{"formula": "Te", "sg": "Pm-3m, #221", "case": "+2% biaxial strain in the (001) plane", "xc": "rSCAN", "density of states within about 0.2 eV of the Fermi energy [states/eV per atom]": 0.572, "Fermi-surface average of vF [10⁵ m/s]": 15.22, "⟨σ∥⟩ (tension positive) [GPa]": 1.943}
{"formula": "ordered Si0.5Ge0.2Sn0.3", "sg": "R3m, #160", "case": "-1.5% biaxial strain in the (0001) plane", "xc": "DFT (PBEsol)", "⟨σ∥⟩ (tension positive) [GPa]": -2.116}
{"formula": "SnSb2S2Te2", "case": "2D form", "xc": "DFT (PBEsol)", "remark": "doubtful: the k-points may have missed a band edge, or a crossing of bands", "computed band gap [eV]": 0.37}
{"formula": "ordered Sn0.125Ge0.875Se", "sg": "Cm, #8", "case": "+0.8% biaxial strain in the (001) plane", "xc": "PBE0@PBE", "computed smallest direct gap [eV]": 2.226}
{"formula": "B2 IrAl", "sg": "Pm-3m", "case": "at 1.5 GPa", "xc": "DFT (LDA)", "atomic volume [Å³ per atom]": 13.0}
{"formula": "CoNi2Cu", "sg": "P4mm", "xc": "DFT (PBE)", "atomic volume [Å³ per atom]": 11.1}
{"formula": "Hf2ZrS2Se4", "case": "sheet, +2.25% uniaxial strain in its plane, at right angles to a shortest lattice vector, other dimensions held", "xc": "DFT (PBEsol)", "remark": "without LO-TO splitting", "highest optical phonon frequency at Γ [cm-1]": 295}
{"formula": "ScPb2NbO6", "sg": "Pmm2", "case": "-3% biaxial strain in the (010) plane", "xc": "mBJ", "remark": "doubtful", "CBM effective mass [m_e]": 1.08}
{"formula": "BeZnS2 (beryllium zinc sulfide)", "sg": "I-42d, #122", "xc": "DFT (PBE)", "atomic volume [Å³ per atom]": 17.1}
{"formula": "LiV3Se6 (lithium vanadium selenide)", "sg": "P-3m1, #164", "xc": "DFT (PBE)", "net magnetization [Bohr magnetons per atom]": 0.08}
{"formula": "Sn2Sb2O7", "sg": "P21/c, #14", "xc": "DFT (PBEsol)", "orientationally averaged effective hole mass (harmonic average) [m_e]": 2.489}
{"formula": "ordered Sn0.5Ge0.5O2", "sg": "C2/m, #12", "xc": "DFT (PBEsol)", "heat of formation [eV per atom]": -1.44}
{"formula": "Ir3Ga intermetallic", "sg": "Pm-3m, #221", "xc": "MACE-MPA-0 (machine-learned potential)", "Voigt–Reuss–Hill shear modulus [GPa]": 108.1, "Young's modulus (Voigt–Reuss–Hill average) [GPa]": 288.9, "elastic modulus C11 [GPa]": 390.9, "elastic modulus C12 [GPa]": 246.7, "elastic modulus C44 [GPa]": 141.8, "ν_VRH": 0.337}
{"formula": "α-Ge3N4", "xc": "HSE06@PBE", "computed band gap [eV]": 3.72}
{"formula": "CdHgZn2S4", "sg": "P3m1", "case": "P3m1 order with 30% unlike pairs", "xc": "Stillinger-Weber (force field)", "elastic modulus C44 [GPa]": 25.91, "frequency of the highest optical mode at Γ in the computed cell [cm-1]": 450.8, "E − E(P3m1 order, 20% unlike pairs) [meV atom⁻¹]": 0.122, "ν_VRH": 0.326, "longitudinal wave velocity of the polycrystalline aggregate [km s⁻¹]": 4.847, "polycrystalline transverse sound velocity [km s⁻¹]": 2.462}
{"formula": "ZrSiC2", "sg": "P63mc, #186", "xc": "hybrid DFT (HSE06)", "computed smallest direct gap [eV]": 1.224}
{"formula": "cubic K2SiF6", "case": "-0.8% uniaxial strain along [001]", "xc": "BLYP", "remark": "doubtful", "orientationally averaged effective hole mass (harmonic average) [m_e]": 5.138}
{"formula": "Sn3TiS2Se6", "sg": "P-3m1, #164", "xc": "PBE+D3(BJ)", "heat of formation [eV per atom]": -0.57}
{"formula": "CaH2 (calcium hydride)", "sg": "P42/mnm, #136", "xc": "DFT (PBE)", "computed smallest direct gap [eV]": 2.675}
{"formula": "BaNb2V2O11", "sg": "R-3m", "xc": "PBE+U", "heat of formation [eV per atom]": -2.88}
{"formula": "Sr2TiNbO6 (strontium titanium niobium oxide)", "sg": "P4/mmm, #123", "case": "+0.8% uniaxial strain along [110]", "xc": "optB88-vdW", "density of states within about 0.2 eV of the Fermi energy [states/eV per atom]": 0.197}
{"formula": "ordered Ga0.5Al0.5P", "sg": "P-4m2, #115", "case": "+1% biaxial strain in the (001) plane", "xc": "DFT (PBE)", "orientationally averaged effective hole mass (harmonic average) [m_e]": 0.295, "strain energy per atom [meV atom⁻¹]": 1.568, "⟨σ∥⟩ (tension positive) [GPa]": 1.263}
{"formula": "ordered Zr0.8Ti0.2N", "sg": "C2/m, #12", "case": "+1.5% biaxial strain in the (001) plane", "xc": "PET-OMat-S (machine-learned potential)", "atomic volume [Å³ per atom]": 11.9}
{"formula": "MgCdZn2Si2O8", "sg": "C2", "case": "-1.5% biaxial strain in the (010) plane", "xc": "DFT (r2SCAN)", "remark": "doubtful", "orientationally averaged effective hole mass (harmonic average) [m_e]": 3.516}